tetragonal Hf1 Nb3 (P4/mmm) was studied in hybrid DFT (HSE06), where its ΔEf equals 0.13 eV atom⁻¹.